r2SCAN run on MgGeAs2 (space group I-42d), (101) slab, terminated by a half layer of As, with Mg beneath finished: computed gap at face = 0.85 eV
r2SCAN run on β-Be3N2, (11-20) slab, Be3N2-terminated, with Be3N2 beneath finished: computed gap at face = 3.72 eV
r2SCAN run on Ba2PtO3 (space group Immm), (110) slab, terminated by a half layer of O, with Ba2PtO2 beneath finished: computed gap at face = 0.00 eV
r2SCAN run on Tm6ReO12 (space group R-3), (0001) slab, terminated by 3 O, with 3 O and 3 Tm beneath (remark: 4f levels left out) finished: computed gap at face = 0.00 eV
r2SCAN+U run on Sr2SnVO6 (space group P2_1/c), (111) slab, terminated by O (out of 4 O), with 3 O (out of 4 O) and O beneath finished: computed gap at face = 1.11 eV
r2SCAN run on CaB2O4 (space group Pbcn), (101) slab, terminated by a half layer of O, with BO, O, BO, 2 Ca, BO, O, BO and 2 O beneath finished: computed gap at face = 4.42 eV
r2SCAN+rVV10 run on InTeCl (space group P2_1/c), (010) slab, Cl-terminated, with In beneath finished: computed gap at face = 1.65 eV
r2SCAN run on CaLa2TiO6 (space group P2_1/c), (010) slab, O-terminated, with O and LaO beneath finished: computed gap at face = 3.33 eV
r2SCAN run on FeRuO4 (space group P2_1/c), (001) slab, O-terminated, with O and FeRu beneath finished: computed gap at face = 0.22 eV
r2SCAN run on NaInS2 (space group R-3m), (01-12) slab, S-terminated, with NaIn beneath finished: computed gap at face = 1.88 eV
r2SCAN+rVV10 run on Sr4CaTe5 (space group I4/mmm), (112) slab, SrTe-terminated, with SrTe and CaTe beneath finished: computed gap at face = 2.03 eV
r2SCAN+U run on Rb2Ni(SeO4)2·6H2O (space group P2_1/c), (010) slab, O-terminated, with OH beneath finished: computed gap at face = 4.32 eV
r2SCAN run on Cs2TcF6 (space group P-3m1), (10-10) slab, Cs-terminated, with F beneath finished: computed gap at face = 2.76 eV
r2SCAN+rVV10 run on cubic CsGeBr3 (space group Pm-3m), (111) slab, terminated by a half layer of Ge, with CsBr3 beneath finished: computed gap at face = 0.55 eV
r2SCAN+rVV10 run on C26H22Bi2Br6S4 (space group P-1), (-113) slab, terminated by Br (out of H4Br), with H, H2S, 4 H (out of H4Br) and 2 C beneath finished: computed gap at face = 1.54 eV
r2SCAN run on ZrTiO4 (space group P2/c), (10-1) slab, O-terminated, with ZrTiO2 beneath finished: computed gap at face = 2.94 eV
r2SCAN+U run on Ca3Fe4V6O24 (space group P-1), (001) slab, FeO2-terminated, with V beneath finished: computed gap at face = 2.25 eV
r2SCAN+rVV10 run on Ba2ZnS3 (space group Pnma), (100) slab, Zn-terminated, with S beneath finished: computed gap at face = 2.00 eV
r2SCAN run on KBiP2S6 (space group P2_1), (100) slab, S-terminated, with S beneath finished: computed gap at face = 2.53 eV
r2SCAN run on perovskite SrHfS3 (space group Pnma), (001) slab, terminated by 2 S, with S beneath finished: computed gap at face = 1.71 eV
r2SCAN+U run on epsilon-Fe2O3, (120) slab, terminated by O (out of Fe2O4), with a half layer of O, a half layer of Fe2O2, a half layer of Fe4O4, a half layer of Fe2O2, a half layer of O, Fe, Fe2O3 (out of Fe2O4) and O beneath finished: computed gap at face = 1.42 eV
r2SCAN+U+rVV10 run on CsTi2Cl7 (space group P21/m), (001) surface, ending in CsCl3 over Ti2Cl finished: computed gap at face = 1.77 eV
r2SCAN run on Sr3CaGe2 (space group Ibam), (121) surface, ending in Sr over Sr and SrCa finished: computed gap at face = 0.50 eV
r2SCAN run on defect chalcopyrite ZnGa2S4, (110) slab, terminated by a half layer of GaS2, with ZnGaS2 beneath finished: computed gap at face = 1.92 eV